We ran PBEsol ΔSCF on r2SCAN+rVV10 geometries on a surface Cu atom (bonded to O, and to Br of the adsorbate; 0.6 Å below the adsorbate-free surface's top heavy atom) beside reacted HBr (split into Br (on Cu) and H (on O)) on bare Cu2O(111) (coverage 0.81 per nm²) (remark: its lab check passed, but had no case like this; another termination may be more stable; the surface is metastable, as it has a lower form; includes a rearrangement of the slab; other products may be lower; less sure for a transition metal in a compound) and found that its Cu 2p3/2 binding energy shift relative to the substrate peak is 0.23 eV.